Calculations on tetragonal BeHgS2 [P-4m2, tetragonal] (-1.5% uniaxial strain along [001]) with DD-RSH-CAM yield a calculated smallest direct gap of 2.352 eV.
With CHGNet 0.3.0 (machine-learned potential), we obtain for orthorhombic MgCr2O5 [Cmcm, orthorhombic] a volume of 13 Å³ per atom.
Calculations on CoAgTe4 [P2/m] (at 1.5 GPa) with BEEF-vdW yield a density of states within about 0.2 eV of the Fermi level of 0.595 states/eV per atom.
Calculations on α-Ga2O3 (-3.6% biaxial strain in the (10-10) plane, other dimensions held) with DFT (r2SCAN) yield a mean distance to the nearest neighbour of 1.871 Å, a shortest distance from O to its first shell of neighbours of 1.866 Å and a longest distance from O to its first shell of neighbours of 2.048 Å.
Calculations on rhombohedral CdZnS2 [R3m, rhombohedral] (+3% shear strain between [0001] and [11-20]) with DFT (r2SCAN) yield an energy relative to the unstrained cell of 1.177 meV/atom and a shear stress of 0.562 GPa.
Calculations on trigonal InGa2N2As [P3m1, trigonal] (+1.2% biaxial strain in the (10-10) plane) with HISS yield a calculated band gap of 0.0 eV.
Calculations on rhombohedral Mg2GaBiO6 [R3, rhombohedral] (-1.5% biaxial strain in the (10-10) plane) with DFT (r2SCAN) (remark: without LO-TO splitting) yield a highest zone-center phonon frequency of 658 cm⁻¹.
With DFT (PBEsol), we obtain for triclinic Cd2MgZn3S2Se4 [P1, triclinic] a bulk modulus of 61 GPa.
Calculations on cubic MnAl [Pm-3m, cubic] with DFT (r2SCAN) yield a net magnetic moment of 1.7 μB per atom.
With LDA+U, we obtain for tetragonal KCoO2 [P4/nmm, tetragonal] (+2% biaxial strain in the (001) plane) (remark: not the ground state) a largest spin moment on one atom of 2.986 μB.
In the lab, InSe (rhombohedral, R3m) shows a smallest direct gap of 1.35 eV. With HSE06+D3(BJ), we obtain for InSe [I4/mmm] (remark: doubtful) a calculated smallest direct gap of 1.430 eV.
Calculations on tetragonal Ba4LiZn [P4/mmm, tetragonal] with hybrid DFT (HSE06) yield a lowest optical phonon at the zone centre (negative if imaginary) of 27.99 cm⁻¹.
With r2SCAN+SOC, we obtain for Sc3Si2 [P4/mbm] a formation energy of -0.8 eV per atom.
With DFT (r2SCAN), we obtain for triclinic VCr3Se3S3 [P1, triclinic] (remark: not the ground state) a volume of 19 Å³ per atom.
With hybrid DFT (HSE06), we obtain for orthorhombic BaMg3O4 [Cmmm, orthorhombic] a calculated band gap of 3.7 eV.
Calculations on Pb7S2SeTe4 [R3m] with DFT (r2SCAN) (remark: doubtful) yield a mean electron effective mass of 0.21 electron masses.
With DFT (PBEsol), we obtain for hexagonal SrAgBi [P6_3/mmc, hexagonal] (remark: without LO-TO splitting) a highest zone-center phonon frequency of 139 cm⁻¹.
Calculations on Al3InP2AsSb [P1] with PBEsol+D3 (remark: doubtful: it includes the strain energy of another functional's geometry) yield a formation energy of -0.3 eV per atom.
Calculations on tetragonal Ba4SrTe5 [I4/mmm, tetragonal] with hybrid DFT (HSE06) yield a volume of 43 Å³ per atom.
With r2SCAN+SOC, we obtain for Zr2ZnAgIn2 [P-6m2] a density of states within about 0.4 eV of the Fermi level of 0.510 states/eV per atom.
With DFT (LDA), we obtain for tetragonal Na2ZnO2 [I4/mmm, tetragonal] a bulk modulus of 63 GPa.
With hybrid DFT (HSE06), we obtain for monoclinic CsRbLi2ZrSe4 [P2, monoclinic] a mean distance from the Zr site to its 4 nearest neighbours of 2.511 Å.
Calculations on rhombohedral Zr6AlC [R-3, rhombohedral] with DFT (r2SCAN) yield a formation energy of -0.3 eV per atom.
Experiment gives NbNi (phase not stated) a formation enthalpy of -45.2 kJ/mol. Calculations on NbNi [P4/nmm] with hybrid DFT (HSE06) yield a formation energy of -0.1 eV per atom.